{"formula": "GaN(10-10) surface with one NH2 on every surface Ga atom and one H on every surface N atom", "case": "etch step *Ga + *NH + HF(g) + HF(g) → *Ga-F + *NH-H + HF(g) (HF splitting its H-F bond over Ga and NH, with a second HF as the proton's relay), 0.99 nm² slab model", "xc": "r²SCAN+rVV10", "remark": "other bonds change too; the saddle covers only a later part of the step; the saddle may be that of another motion", "difference in outward supercell dipole between the transition state and the starting surface (TS minus surface) [e Å]": -0.52}
{"formula": "reaction Hdmap* → dmap* + H* on Al/Cu-terminated η2-CuAl(001) (axes b < c < a)", "case": "Hdmap: 1-dimethylamino-2-propanol, dmap: 1-dimethylamino-2-propoxide", "xc": "rev-vdW-DF2", "remark": "not checked against measurements", "reaction energy E_rxn, non-interacting separate adsorbates [eV]": -1.08}
{"formula": "polar orthorhombic (Pca21) ZrO2 with Sr on 6.25% of the cation sites and Nb on 12.5% of the cation sites", "case": "fully relaxed at zero stress, one Zr26Nb4Sr2O64 special quasirandom structure, uniform switching path that exchanges the polar and spacer layers", "xc": "r²SCAN+rVV10", "mean anion displacement between the two polarization states, relative to the cations [Å]": 0.523, "anion effective charge Z_eff averaged over its displacement [e]": -2.00}
{"formula": "an extra Rh atom in amorphous SiOₓ with x = 1.5", "case": "charge 0, mean over cells", "xc": "DD-PBE0 on r²SCAN geometries", "remark": "not checked against measurements; the glass is a bond-switching model", "Em (10 Å, from lowest-energy site) [eV]": 1.93}
{"formula": "the reaction SiH3SiHSiH2* → SiH2SiH* + SiH3* on Co/Si-terminated CoSi2(110)", "xc": "harmonic transition-state theory on r²SCAN+rVV10//rev-vdW-DF2", "remark": "the same calculation in rev-vdW-DF2 missed its lab check on barriers; the saddle is mainly another motion than the bond's breaking", "log10(k1/s⁻¹), forward step, T = 200 °C": 11.2, "log10(k1/s⁻¹), forward step, T = 300 °C": 11.3, "log10(k1/s⁻¹), forward step, T = 400 °C": 11.4, "log10 of the backward rate constant in site⁻¹ s⁻¹ at 300 °C and unit coverages": 1.7}
{"formula": "gaseous MoS2", "case": "name: molybdenum disulfide", "xc": "binary-encounter-Bethe (BEB) theory on G0W0 levels//ωB97X-D3(BJ)", "remark": "not checked against measurements", "electron-impact TICS at 10 eV [Å²]": 0.438, "electron-impact TICS at 12 eV [Å²]": 1.88, "electron-impact TICS at 15 eV [Å²]": 4.59, "electron-impact TICS at 20 eV [Å²]": 7.91, "electron-impact TICS at 30 eV [Å²]": 11.9, "electron-impact TICS at 50 eV [Å²]": 14.1}
{"formula": "Cu", "sg": "Fm-3m", "case": "Zn-Cl pair (Zn on Cu's site and Cl on Cu's site), 108-site supercell, 3.60 Å apart, on lattice sites 3.57 Å apart, sharing 4 host neighbours", "xc": "r2SCAN meta-GGA", "excess relaxation volume of the pair over the two separated defects combined [Å^3]": 0.1, "maximum host-atom displacement [Å]": 0.10, "Zn Bader charge [e]": 0.25, "minimum Zn-Cu distance [Å]": 2.54, "distance of the zinc atom from its nominal lattice position [Å]": 0.01, "Cl Bader charge [e]": -0.61}
{"formula": "TiSi2 (titanium disilicide)", "sg": "Cmcm, No. 63", "case": "free-standing (010) slab, 2.25 nm thick,, 16-atomic-layer slab, both surfaces Si-terminated, unrelaxed spacing of 1.99 Å to the subsurface Ti layer, T = 300 K, transport along [100]", "xc": "PBEsol on rescaled r²SCAN geometries", "remark": "not checked against measurements", "ballistic conductance per unit width for a Fermi level shift of -0.2 eV [G₀/nm]": 13.6, "ballistic conductance per unit width for a Fermi level shift of -0.1 eV [G₀/nm]": 13.0, "ballistic conductance per unit width for a Fermi level shift of +0.1 eV [G₀/nm]": 12.2, "ballistic conductance per unit width for a Fermi level shift of +0.2 eV [G₀/nm]": 11.4}
{"formula": "Ga migration along the Σ5 (310)[001] symmetric tilt grain boundary in fcc Rh", "xc": "r2SCAN meta-GGA", "remark": "this method missed its lab check", "Em of the substitutional Ga–Rh vacancy pair along [001] [eV]": 0.87, "Em of the substitutional Ga–Rh vacancy pair along [1-30] [eV]": 0.92, "energy barrier for Ga interstitial or interstitialcy migration along [1-30] [eV]": 1.02}
{"formula": "amorphous oxide with a metal composition of In:Ga:Zn = 3:1:1", "case": "O atom (bonded to 3 In and 1 Zn; 2.63 Å from the defect) at an O vacancy holding two H (charge +2; as one H on metal and a hydroxyl; the missing O was bonded to 4 In; nearest metals In at 2.1 Å, In at 2.5 Å, In at 2.6 Å, In at 3.1 Å and In at 3.7 Å)", "xc": "HSE06 on r²SCAN geometries", "remark": "such values missed their lab check; a learned potential made the glass", "¹⁷O QCC (C_Q) [MHz]": 2.47}
{"formula": "orthorhombic (Pca2_1) Hf0.5Zr0.5O2(001) ferroelectric capacitor with Ta-terminated TaN(111) electrodes at zero bias", "case": "8 cation planes thick, ordered alloy, rock-salt TaN strained to fit the film, abrupt single-domain model, polarization counted from cubic fluorite, with 1/2 N added for each outermost cation at its top interface, polarized toward the top interface, at the interface that the polarization points away from", "xc": "r²SCAN+rVV10", "remark": "not checked against measurements; an electrode reconstructed; the film became distorted at an interface", "interface distance d from the film's terminal cations to the electrode's first atomic layer [Å]": 2.80, "electrode rumpling (first atomic layer) [Å]": 0.11, "net charge of the nearer electrode half by Bader partitioning, normalised to interface area [e/nm²]": 5.11, "average net Bader charge of the outermost O in the film [e]": -1.35, "height of the film's outermost O atom relative to its last cation plane [Å]": 1.57}
{"formula": "TiSi", "sg": "Pnma", "case": "Re on Ti's site, rich limits set by the pure elements or spontaneous vacancies, ignoring other compounds", "xc": "PBEsol on r²SCAN geometries", "remark": "not checked against measurements", "solution energy of Re under Ti-rich conditions, relative to bulk Re [eV]": 1.77, "solution energy of Re under Si-rich conditions, relative to bulk Re [eV]": 0.06}
{"formula": "GaAs (gallium arsenide)", "case": "Cu_{Ga}, total magnetic moment 1 μB for q = -1 and 0 μB for q = -2", "xc": "HSE06 hybrid DFT", "remark": "such values missed their lab check", "full width at half maximum of the emission band at 0 K for electron capture at charge -1 [eV]": 0.10, "luminescence band width at 0 K for capture of a hole by the defect with charge -2 [eV]": 0.09}
{"formula": "hexagonal lanthanum oxide", "sg": "P-3m1, No. 164", "case": "Sn_{La}, total magnetic moment 1 μB for q = -2 and 0 μB for q = -3", "xc": "HSE06 hybrid DFT", "remark": "one charge is never the lowest (negative U); the same atoms are lower as another defect; such values missed their lab check", "Franck–Condon relaxation energy in charge state -2 after a vertical transition from charge state -3 [eV]": 0.92, "Huang–Rhys factor S for relaxation in charge state -2 from the geometry of charge state -3": 41, "effective phonon energy ħΩ in charge state -2, along the -2/-3 configuration coordinate [meV]": 17, "Franck–Condon relaxation energy in charge state -3 after a vertical transition from charge state -2 [eV]": 0.99, "Huang–Rhys factor S for relaxation in charge state -3 from the geometry of charge state -2": 40, "effective phonon energy ħΩ in charge state -3, along the -2/-3 configuration coordinate [meV]": 19}
{"formula": "β-Ga2O3(010) with no adsorbed species", "case": "band of the symmetric Si-C stretch of CH3 bonded to Si (one mode per cell) at the reacting site after the step SiMe3(NMe2) → SiMe3* + NMe2*, A_cell = 1.4 nm²", "xc": "r²SCAN+rVV10", "remark": "the product may have lower forms", "mean bond distance of the stretching bonds [Å]": 1.867, "bond-projected interatomic force constant in Cartesian coordinates [eV/Å²]": 14.8}
{"formula": "In-Ga-O in the amorphous phase (In:Ga at. ratio 1:1)", "case": "In atom (bonded to 6 O; to 5 O without the defect; 2.67 Å from the defect) at an O vacancy holding two H (charge +2; as one H on metal and a hydroxyl; the missing O was bonded to 2 In and 2 Ga; nearest metals Ga at 2.0 Å, In at 2.3 Å, Ga at 2.3 Å, In at 3.0 Å and In at 3.3 Å)", "xc": "r2SCAN meta-GGA", "remark": "not checked against measurements; a learned potential made the glass; without the cell's charged background, about 0.2 eV higher per unit of positive charge; with the core hole its sign may differ", "In 1s XPS binding energy shift (initial-state approximation) referenced to the mean of all In sites in the defect-free film [eV]": -0.11, "initial-state ΔBE(In 1s) vs. the same atom without the defect [eV]": -0.01}